Computed values

Q: What does a collision-limit estimate on ωB97M-V//PBE0-D3(BJ) give for the gas-phase reaction AsMe2I → AsMe2 + I (remark: not checked against measurements)?
A: The log10(k∞,max/s⁻¹) at 200 °C is -6.6, the log10(k∞,max/s⁻¹) at 300 °C is -2.6 and the log10(k∞,max/s⁻¹) at 400 °C is 0.1.

Q: What does a collision-limit estimate on ωB97M(2)//PBE0-D3(BJ) give for the gas-phase reaction Hf(MeCp)2Me(OMe) → Hf(MeCp)Me(OMe) + MeCp (remark: not checked against measurements)?
A: The log10(k∞,max/s⁻¹) at 200 °C is -23.5, the log10(k∞,max/s⁻¹) at 300 °C is -15.6 and the log10(k∞,max/s⁻¹) at 400 °C is -10.1.

Task: estimate the a collision-limit estimate on PBE0-D3(BJ) result for the gas-phase reaction B(NEt2)3 → B(NEt2)2 + NEt2 (remark: not checked against measurements).
Answer: log10(k∞,max/s⁻¹) at 200 °C -25.2, log10(k∞,max/s⁻¹) at 300 °C -16.9 and log10(k∞,max/s⁻¹) at 400 °C -11.1

Q: What does a collision-limit estimate on ωB97M-V//PBE0-D3(BJ) give for the gas-phase reaction Li(mmp) → Li + mmp (mmp: 1-methoxy-2-methyl-2-propoxo) (remark: not checked against measurements)?
A: The log10(k∞,max/s⁻¹) at 200 °C is -29.3, the log10(k∞,max/s⁻¹) at 300 °C is -21.3 and the log10(k∞,max/s⁻¹) at 400 °C is -15.6.

Task: estimate the a collision-limit estimate on PBE0-D3(BJ) result for the gas-phase reaction HfCp(OtBu)3 → HfCp(OtBu)2 + OtBu (remark: not checked against measurements).
Answer: log10(k∞,max/s⁻¹) at 200 °C -30.1, log10(k∞,max/s⁻¹) at 300 °C -21.3 and log10(k∞,max/s⁻¹) at 400 °C -15.1

Task: estimate the a collision-limit estimate on CCSD(T)//PBE0-D3(BJ) result for the gas-phase reaction SnH3I → SnH3 + I (remark: not checked against measurements).
Answer: log10(k∞,max/s⁻¹) at 200 °C -13.5, log10(k∞,max/s⁻¹) at 300 °C -8.3 and log10(k∞,max/s⁻¹) at 400 °C -4.7

Task: estimate the a collision-limit estimate on r2SCAN-D4//PBE0-D3(BJ) result for the gas-phase reaction BH2(NEt2) → BH2 + NEt2 (remark: not checked against measurements).
Answer: log10(k∞,max/s⁻¹) at 200 °C -37.6, log10(k∞,max/s⁻¹) at 300 °C -27.7 and log10(k∞,max/s⁻¹) at 400 °C -20.7

Task: estimate the a collision-limit estimate on ωB97M(2)//PBE0-D3(BJ) result for the gas-phase reaction [Ba(OtBu)2]2 → 2 Ba(OtBu)2 (remark: not checked against measurements).
Answer: log10(k∞,max/s⁻¹) at 200 °C -2.8, log10(k∞,max/s⁻¹) at 300 °C 1.6 and log10(k∞,max/s⁻¹) at 400 °C 4.7

Task: estimate the a collision-limit estimate on PBE0-D3(BJ) result for the gas-phase reaction VEt4 → VEt3 + Et (remark: not checked against measurements).
Answer: log10(k∞,max/s⁻¹) at 200 °C -0.7, log10(k∞,max/s⁻¹) at 300 °C 2.9 and log10(k∞,max/s⁻¹) at 400 °C 5.4

Q: What does a collision-limit estimate on ωB97M(2)//PBE0-D3(BJ) give for the gas-phase reaction ZrCl3(NHEt) → ZrCl3 + NHEt (remark: not checked against measurements)?
A: The log10(k∞,max/s⁻¹) at 200 °C is -25.4, the log10(k∞,max/s⁻¹) at 300 °C is -17.7 and the log10(k∞,max/s⁻¹) at 400 °C is -12.3.

Q: What does a collision-limit estimate on PBE0-D3(BJ) give for the gas-phase reaction InMe2(CF3) → InMe(CF3) + Me (remark: not checked against measurements)?
A: The log10(k∞,max/s⁻¹) at 200 °C is -11.0, the log10(k∞,max/s⁻¹) at 300 °C is -6.0 and the log10(k∞,max/s⁻¹) at 400 °C is -2.5.

Task: estimate the a collision-limit estimate on ωB97M-V//PBE0-D3(BJ) result for the gas-phase reaction ZnCl(Me-amd) → Zn(Me-amd) + Cl (Me-amd: N,N'-dimethylacetamidinato) (remark: not checked against measurements).
Answer: log10(k∞,max/s⁻¹) at 200 °C -33.5, log10(k∞,max/s⁻¹) at 300 °C -24.7 and log10(k∞,max/s⁻¹) at 400 °C -18.5

Task: estimate the a collision-limit estimate on r2SCAN-D4//PBE0-D3(BJ) result for the gas-phase reaction BMe2(CF3) → BMe(CF3) + Me (remark: not checked against measurements).
Answer: log10(k∞,max/s⁻¹) at 200 °C -27.9, log10(k∞,max/s⁻¹) at 300 °C -19.8 and log10(k∞,max/s⁻¹) at 400 °C -14.1

Q: What does a collision-limit estimate on PBE0-D3(BJ) give for the gas-phase reaction VMeCl3 → VCl3 + Me (remark: not checked against measurements)?
A: The log10(k∞,max/s⁻¹) at 200 °C is -0.6, the log10(k∞,max/s⁻¹) at 300 °C is 2.6 and the log10(k∞,max/s⁻¹) at 400 °C is 4.8.

Q: What does a collision-limit estimate on PBE0-D3(BJ) give for the gas-phase reaction Rh(iPr-amd)(chd) → Rh(iPr-amd) + chd (chd: 1,3-cyclohexadiene, iPr-amd: N,N'-diisopropylacetamidinato) (remark: not checked against measurements; a ground state's spin is unsure)?
A: The log10(k∞,max/s⁻¹) at 200 °C is -14.5, the log10(k∞,max/s⁻¹) at 300 °C is -8.4 and the log10(k∞,max/s⁻¹) at 400 °C is -4.2.

Q: What does a collision-limit estimate on PBE0-D3(BJ) give for the gas-phase reaction HfPh(NMe2)3 → Hf(NMe2)3 + Ph (remark: not checked against measurements)?
A: The log10(k∞,max/s⁻¹) at 200 °C is -21.4, the log10(k∞,max/s⁻¹) at 300 °C is -14.3 and the log10(k∞,max/s⁻¹) at 400 °C is -9.3.